CsCuC2 in P42/mmc, neutral Cu vacancy, 32-atom cell by HSE -> calculated largest Eg near the Fermi energy 2.237 eV, calculated highest occupied to lowest unoccupied eigenvalue gap 0.466 eV, total spin magnetic moment of the cell 1 μB
GeS in R3m, P substituting for S, 1 in 16 by GGA-PBEsol -> lattice parameter a 3.723 angstrom, unit-cell edge length c 9.502 angstrom, avg. dopant–NN distance (6 neighbors) 2.597 angstrom, volumetric strain based on volume per atom -1.070 %